DFT results

Q: What does rev-vdW-DF2 give for the reaction Co(EtCp)2(g) + AlH3(N(CH3)3)(g) → CoAl(s) + 3/4 CH2CHCCH(g) + 13/2 C2H4(g) + HCN(g) (remark: this method missed its lab check, putting depositions too far uphill)?
A: The ΔE_rxn (electronic) is 5.34 eV, the Gibbs reaction energy at 200 °C, all gases at 1 bar each is 0.03 eV, the Gibbs reaction energy at 300 °C, all gases at 1 bar each is -1.00 eV and the Gibbs reaction energy at 400 °C, all gases at 1 bar each is -2.02 eV.

Task: estimate the r2SCAN+rVV10//rev-vdW-DF2 result for the reaction Mo((CH3)3CN)2Cl2(g) + CH3CH2OH(g) → Mo(s) + 2 CH3C(CH3)NH(g) + CH3CHO(g) + C2H4(g) + 2 HCl(g) (remark: this method missed its lab check, putting depositions too far uphill).
Answer: ΔE_rxn (electronic) 4.47 eV, Gibbs reaction energy at 200 °C, all gases at 1 bar each 1.00 eV, Gibbs reaction energy at 300 °C, all gases at 1 bar each 0.37 eV and Gibbs reaction energy at 400 °C, all gases at 1 bar each -0.25 eV

Task: estimate the r2SCAN+rVV10//rev-vdW-DF2 result for the reaction Rh(acac)(CO)2(g) + 27/2 H2O2(g) → Rh(s) + 7 CO2(g) + 17 H2O(g) (acac: acetylacetonate) (remark: this method missed its lab check, putting depositions too far uphill).
Answer: ΔE_rxn (electronic) -43.71 eV, Gibbs reaction energy at 200 °C, all gases at 1 bar each -49.96 eV, Gibbs reaction energy at 300 °C, all gases at 1 bar each -51.19 eV and Gibbs reaction energy at 400 °C, all gases at 1 bar each -52.39 eV

Q: What does optB88-vdW//rev-vdW-DF2 give for the reaction Ru(chd)(CO)3(g) + 3 N2O(g) → Ru(s) + C6H6(g) + 3 CO2(g) + H2(g) + 3 N2(g) (chd: 1,3-cyclohexadiene) (remark: this method missed its lab check, putting depositions too far uphill)?
A: The ΔE_rxn (electronic) is -8.04 eV, the Gibbs reaction energy at 200 °C, all gases at 1 bar each is -10.83 eV, the Gibbs reaction energy at 300 °C, all gases at 1 bar each is -11.34 eV and the Gibbs reaction energy at 400 °C, all gases at 1 bar each is -11.86 eV.

Q: What does rev-vdW-DF2 give for the reaction 1/3 Al(C2H5)3(g) + IrCl(CO)3(g) → Ir(s) + 1/3 AlCl3(g) + 1/2 C2H4(g) + 1/2 C2H6(g) + 3 CO(g) (remark: this method missed its lab check, putting depositions too far uphill)?
A: The ΔE_rxn (electronic) is 1.00 eV, the Gibbs reaction energy at 200 °C, all gases at 1 bar each is -1.08 eV, the Gibbs reaction energy at 300 °C, all gases at 1 bar each is -1.48 eV and the Gibbs reaction energy at 400 °C, all gases at 1 bar each is -1.86 eV.

Task: estimate the rev-vdW-DF2 result for the reaction Ni(tmeda)Cl2(g) + 2 SiH3CH3(g) → NiSi2(s) + tmeda(g) + C2H2(g) + 4 H2(g) + 2 HCl(g) (tmeda: tetramethylethylenediamine) (remark: this method missed its lab check, putting depositions too far uphill).
Answer: ΔE_rxn (electronic) 3.23 eV, Gibbs reaction energy at 200 °C, all gases at 1 bar each -0.40 eV, Gibbs reaction energy at 300 °C, all gases at 1 bar each -1.03 eV and Gibbs reaction energy at 400 °C, all gases at 1 bar each -1.66 eV

Task: estimate the RPBE//rev-vdW-DF2 result for the reaction 3 Rh(CH2CHCH2)3(g) + 4 SiH3CH3(g) → Rh3Si4(s) + 31/3 CH3CHCH2(g) + 7/2 H2(g) (remark: this method missed its lab check, putting depositions too far uphill).
Answer: ΔE_rxn (electronic) -9.23 eV, Gibbs reaction energy at 200 °C, all gases at 1 bar each -14.22 eV, Gibbs reaction energy at 300 °C, all gases at 1 bar each -15.27 eV and Gibbs reaction energy at 400 °C, all gases at 1 bar each -16.32 eV

Task: estimate the rev-vdW-DF2 result for the reaction RhCp(CO)2(g) + 17/14 Al(CH3)3(g) + 1/2 H2(g) → RhAl(s) + 3/14 Al(CH3)2Cp(g) + CpH(g) + 2 CO(g) + 15/7 CH4(g) (remark: this method missed its lab check, putting depositions too far uphill).
Answer: ΔE_rxn (electronic) -1.72 eV, Gibbs reaction energy at 200 °C, all gases at 1 bar each -3.06 eV, Gibbs reaction energy at 300 °C, all gases at 1 bar each -3.33 eV and Gibbs reaction energy at 400 °C, all gases at 1 bar each -3.60 eV

Task: estimate the optB88-vdW//rev-vdW-DF2 result for the reaction 25 NiSi(s) + Ni(acac)2(g) → 13 Ni2Si(s) + 2 SiO2(s) + 10 SiC(s) + 7 H2(g) (acac: acetylacetonate) (remark: this method missed its lab check, putting depositions too far uphill).
Answer: ΔE_rxn (electronic) -11.49 eV, Gibbs reaction energy at 200 °C, all gases at 1 bar each -15.49 eV, Gibbs reaction energy at 300 °C, all gases at 1 bar each -16.03 eV and Gibbs reaction energy at 400 °C, all gases at 1 bar each -16.55 eV

Task: estimate the r2SCAN+rVV10//rev-vdW-DF2 result for the reaction TiCl4(g) + 3 Al(CH3)3(g) → Al3Ti(s) + 5/2 C2H6(g) + 4 CH3Cl(g) (remark: this method missed its lab check, putting depositions too far uphill).
Answer: ΔE_rxn (electronic) 2.52 eV, Gibbs reaction energy at 200 °C, all gases at 1 bar each 2.28 eV, Gibbs reaction energy at 300 °C, all gases at 1 bar each 2.18 eV and Gibbs reaction energy at 400 °C, all gases at 1 bar each 2.09 eV

Q: What does r2SCAN+rVV10//rev-vdW-DF2 give for the reaction Co(iPr-dad)2(g) + Si2H6(g) → CoSi2(s) + 8/3 CH3CCH(g) + 2 CH3CN(g) + C2H4(g) + 2 HCN(g) + 23/3 H2(g) (iPr-dad: 1,4-diisopropyl-1,4-diazabutadiene) (remark: this method missed its lab check, putting depositions too far uphill)?
A: The ΔE_rxn (electronic) is 12.01 eV, the Gibbs reaction energy at 200 °C, all gases at 1 bar each is 0.94 eV, the Gibbs reaction energy at 300 °C, all gases at 1 bar each is -1.00 eV and the Gibbs reaction energy at 400 °C, all gases at 1 bar each is -2.94 eV.

Q: What does r2SCAN+rVV10//rev-vdW-DF2 give for the reaction Ti(N(CH3)2)4(g) + 2 SiH2Cl2(g) → TiSi2(s) + 4 CH3NCH2(g) + 2 H2(g) + 4 HCl(g) (remark: this method missed its lab check, putting depositions too far uphill)?
A: The ΔE_rxn (electronic) is 8.57 eV, the Gibbs reaction energy at 200 °C, all gases at 1 bar each is 3.36 eV, the Gibbs reaction energy at 300 °C, all gases at 1 bar each is 2.43 eV and the Gibbs reaction energy at 400 °C, all gases at 1 bar each is 1.49 eV.

Q: What does optB88-vdW//rev-vdW-DF2 give for the reaction Ni(tmeda)Cl2(g) + 2 Al(C2H5)3(g) → Ni(s) + 2 Al(C2H5)2Cl(g) + tmeda(g) + C2H4(g) + C2H6(g) (tmeda: tetramethylethylenediamine) (remark: this method missed its lab check, putting depositions too far uphill)?
A: The ΔE_rxn (electronic) is -1.53 eV, the Gibbs reaction energy at 200 °C, all gases at 1 bar each is -3.19 eV, the Gibbs reaction energy at 300 °C, all gases at 1 bar each is -3.50 eV and the Gibbs reaction energy at 400 °C, all gases at 1 bar each is -3.81 eV.